First-principles data

Within RPA@r2SCAN, B4AsP3 in Cm is found to have an alloy formation enthalpy from the P63mc parent compounds BP and BAs of 15.04 meV/atom.